Calculated properties

Within TASK, Mg on In's site near the interface of amorphous Al2O3 on bixbyite In2O3(001) (3.8 Å into the bixbyite In2O3 from interface 1) (remark: one site in one model; the same calculation in HSE06 missed its lab check) is found to have a transition level above valence band of bixbyite In2O3 (+1/-1) of 0.09 eV.
Within rev-vdW-DF2, an ordered monolayer of the thiol C4H10S (R-SH → RS* + H*, R = butyl, H* on a surface anion) on pristine m-ZrO2(-111) (areal density 4.51 nm⁻², 2-molecule supercell) (remark: protons moved, so the layer isn't quite the equation's product) is found to have a number of gauche bonds in the tails of 0 per cell, a mean number of bonds to the surface of 1 per molecule and a mean bond length from the molecule's S to the surface's Zr of 2.72 Å.
the P21/c monoclinic phase of ZrO2 with Ba dopants at 3.12% of cation sites and charge-neutralizing O vacancies at 1.56% of sites (Zr31BaO63 SQS supercell, one configuration, matched to the polar phase's (111) plane at +1% biaxial strain, own lowest-energy orientation) was studied in r2SCAN+rVV10 (remark: not checked against measurements), where its shortest edge of the pseudocubic cell equals 4.966 Å, its middle edge of the pseudocubic cell equals 5.129 Å and its longest edge of the pseudocubic cell equals 5.329 Å.
the gas-phase dissociative electron attachment e⁻ + HMe-amd → CH3NHCNCH3⁻ + CH3 (parent molecule: N,N'-dimethylacetamidine) was studied in r2SCAN-D4//ωB97X-D3(BJ) (remark: not checked against measurements), where its thermochemical threshold energy at 0 K equals 2.81 eV.
Within RPBE on rescaled rev-vdW-DF2 geometries, B in place of one N atom in the top plane of the TiN(100) surface (remark: the same calculation in rev-vdW-DF2 missed its lab check on pure metals) is found to have a substitution energy (B taken from gaseous BH3 minus 3/2 H2, N returned to gaseous NH3 minus 3/2 H2) of 0.40 eV and a segregation energy (from the like site 4.3 Å deep, negative if this site is favored) of 0.10 eV.
Zr on Ti's site at the stacking fault on (001) in TiSi2 (Fddd) (with a shift of 1/4[110], axes b < a < c) was studied in PBEsol on r2SCAN geometries (remark: not checked against measurements), where its segregation energy (on the site nearest the fault plane, negative if bound) equals -0.044 eV and its segregation energy (on the lowest site near the fault, negative if bound) equals -0.065 eV.
Within scalar-relativistic LDA, a free pair of neutral rubidium and iridium atoms (ΔE = E_pair − ΣE_atom, lowest electronic state identified) (remark: not checked against measurements) is found to have an interaction energy (0.8 Å apart) of 601.9 eV, an interaction energy (0.9 Å apart) of 366.3 eV and an interaction energy (1 Å apart) of 224.3 eV.
Within r²SCAN, SiC (P6_3mc) (4H polytype, [2-1-10] uniaxial compression, all other stress components zero) (remark: past the first instability in r2SCAN) is found to have a strain energy (at 18% compressive strain) of 748.9 meV/atom, a strain energy (at 20% compressive strain) of 950.0 meV/atom, a strain energy (at 21% compressive strain) of 1053.3 meV/atom and a strain energy (at 22% compressive strain) of 1150.8 meV/atom.